{"compound": "SiO2(101) (α-cristobalite, single SiOH: 4.9 nm⁻²)", "system": "C atom (in C16H41HfN4; bonded to 3 H and C; 3.0 Å above the adsorbate-free surface's top heavy atom; one of 7 alike) of reacted Hf(NEt2)4 (turned into C16H41HfN4 (with H from the slab, on O)), surface concentration Γ = 0.61 nm⁻²", "method": "r²SCAN on r²SCAN+rVV10 geometries", "remark": "other products may be lower", "ground-state Bader charge of C [e]": -0.02, "Bader charge on core-ionised C, counting the hole's positive charge [e]": -1.13, "Bader electrons gained by the adsorbate upon core-hole creation (overestimates the charge transfer)": 0.05, "difference between the highest and lowest initial-state C 1s shifts of like atoms [eV]": 0.51}